Computed values

hydroxylated α-Al2O3(0001) (15.3 bridging OH nm⁻²), reaction O-H* + O-Si(OH)3* → (O)2Si(OH)2* + H2O (condensation; following O-H* + SiCl4 → O-SiCl3* + HCl and then O-SiCl3* + H2O → O-SiCl2(OH)* + HCl and then O-SiCl2(OH)* + H2O → O-SiCl(OH)2* + HCl and then O-SiCl(OH)2* + H2O → O-Si(OH)3* + HCl; the grafted Si is bonded to one O of the surface), cell area 1.37 nm²
functional: r²SCAN+rVV10
Δμz per cell (z outward, surface after the step minus surface before, any gaseous product removed): 0.75 e Å

otherwise hydrogen-covered (11-20) face of 4H-SiC, reaction SiCl3CH3(g) → SiCl2CH3* + Cl* (dissociative adsorption; SiCl2CH3 goes to the C atom and Cl to the Si atom) at two bonded surface atoms (bare Si and bare C), cell area 1.07 nm²
functional: r²SCAN+rVV10
μz(TS) − μz(initial surface) per cell with z pointing out of the surface: -0.05 e Å
change in the outward cell dipole on forming the adsorbed products, relative to the surface before the step: -0.32 e Å

β-Si3N4(0001) with a mixed termination of 6.0 OH nm⁻² and 6.0 NH nm⁻², etch step (*N)2SiF2 + HF(g) + H2O(g) → (*N)SiF3 + *NH + H2O(g) (HF breaking the Si-N back bond, with H2O as the proton's relay; once the site has reacted with 1 HF; the site also has a dative bond to *NH2), cell area 1.50 nm²
functional: r²SCAN+rVV10
remark: the surface is metastable, as it has a lower form
outward surface dipole change per cell from before to after the step, with any gas-phase product removed: 0.15 e Å

Si0.5Ge0.5(100)-(2×1):F (one F per dimer atom), etch step (*GeF)(*Si)2SiF + F2(g) → (*Si)2SiF2 + *GeF2 (F2 breaking the Si-Ge dimer bond), 1.22 nm² surface cell, reaction at Si breaking its 2.47 Å bond, initial-state bond distances 1.59 Å (F), 2.35 Å (Si), 2.35 Å (Si) and 2.47 Å (Ge)
functional: r²SCAN+rVV10
remark: one random arrangement of the alloy
outward surface dipole change per cell from before to after the step, with any gas-phase product removed: -0.02 e Å

bare GaAs(110), etch step COF2(g) → COF (on 1 As) + F (on 1 Ga) (COF2 breaking its C-F bond), 1.35 nm² cell
functional: r²SCAN+rVV10
remark: the saddle covers only a later part of the step
change in the slab's outward dipole per simulation cell on going from the unreacted surface to the saddle point: -0.17 e Å

Si(110), with one H on each top Si atom, etch step (*Si)(*SiH)2SiH + Br(g) → (*Si)(*SiH)2Si• + HBr(g) (Br• taking H), 1.25 nm² cell
functional: r²SCAN+rVV10
outward surface dipole change per cell from before to after the step, with any gas-phase product removed: -0.01 e Å

SiO2(101) (α-cristobalite, 4.9 single silanols/nm²), reaction O-WCl5* + H → O-WCl4* + HCl (ligand's removal by a hydrogen atom; following O-H* + WCl6 → O-WCl5* + HCl; the grafted W is bonded to one O of the surface), cell area 1.63 nm²
functional: r²SCAN+rVV10
Δμz per cell (z outward, surface after the step minus surface before, any gaseous product removed): -0.01 e Å